Calculated properties

formula	system	method	remark	result
Dy0.6Ga0.4O1.5/4H-SiC interface	-	dielectric-dependent PBE0	a learned potential made the glass; 4f levels left out	computed band-gap energy of the gate insulator 5.334 eV
InxAl1−xP (x = 0.25)/AlxGa1−xAs (x = 0.1875), pseudomorphic on GaAs(001)	-	HSE06+SOC	-	band offset CBM(Al0.1875Ga0.8125As) − CBM(In0.25Al0.75P) 0.204 eV; band offset VBM(In0.25Al0.75P) − VBM(Al0.1875Ga0.8125As) -0.719 eV; computed band gap of In0.25Al0.75P 2.049 eV; computed band gap of Al0.1875Ga0.8125As 1.534 eV
In3Au on amorphous ZrO2	-	r2SCAN	a learned potential made the glass	Φm of the separated electrode 3.949 eV; unrelaxed work of separation 0.442 J m-2
crystalline PtRu/HfSiO4 interface	-	r2SCAN	a learned potential made the glass	Φm of the separated electrode 5.334 eV; unrelaxed work of separation 0.943 J m-2
P6/mmm BaAg5(10-10) on R-3m CuAlO2(01-12)	-	r²SCAN+rVV10	-	minimum interfacial distance 2.55 Å; interfacial dipole -0.61 eV
Pb-terminated tetragonal perovskite-type PbTiO3(100) with an Ir(111) overlayer	-	r²SCAN+rVV10	this method failed a lab check: a work of adhesion's change between two substrates	work of separation W_sep 1.03 J m-2; work of adhesion Wad (at most 2γ_metal) 1.03 J m-2; wetting angle 130 degrees
W-terminated tungsten carbide-type WC(0001) with a Cu(111) overlayer	-	r²SCAN+rVV10	-	work of separation W_sep 4.16 J m-2; work of adhesion Wad (at most 2γ_metal) 3.71 J m-2; wetting angle 0 degrees; interfacial separation 2.22 Å
HfTi/ZrO2 interface	-	r²SCAN with HSE06 band edges	a learned potential made the glass; doubtful	hole injection barrier 4.224 eV
NiAl(110)/1L GeSe junction	-	r²SCAN+rVV10 with HSE06 band edges	the sheet didn't stay whole; this method failed a lab check: a barrier's change between two contacts, against spectra	electron injection barrier 1.173 eV; hole injection barrier 0.697 eV
amorphous Hf0.6Al0.4O1.8 on InP	-	r2SCAN	a learned potential made the glass; this method failed its lab check	gate dielectric density 6.799 g cm⁻³; optical permittivity of the dielectric 3.499
NiGe(212)/Ge(001) contact with Sb dopant atoms on interfacial Ge sites	areal density 0.78 × 10¹⁴ cm⁻²	r2SCAN	the contact is strongly strained; the reference site may not be converged; an idealized interface; this method failed its lab check	ΔE_seg (bulk Ge → interface) -0.98 eV; E_seg (relative to bulk NiGe) -0.57 eV
TiSi-terminated Mn5Si3-type Ti5Si3(0001) with an Al(111) overlayer	-	r²SCAN+rVV10	this method failed its lab check	work of separation W_sep 2.58 J m-2; work of adhesion Wad (at most 2γ_metal) 2.06 J m-2; wetting angle 0 degrees
P6/mmm ZrB2(10-11) on Fm-3m MgO(100)	-	r²SCAN+rVV10	this method failed a lab check: work of separation	work of separation W_sep 1.19 J m-2
crystalline TaWC2/HfO2 interface, interfacial oxygen 4.5 nm⁻²	-	r2SCAN	a learned potential made the glass	Φm of the separated electrode 5.284 eV
ZrO2-terminated cubic perovskite-type BaZrO3(001) with an Os(0001) overlayer	-	r²SCAN+rVV10	-	interfacial separation 2.24 Å
Tl(0001)/SiO2(001) [P4_12_12]	-	r²SCAN+rVV10	-	minimum interfacial distance 2.39 Å; interfacial dipole -3.41 eV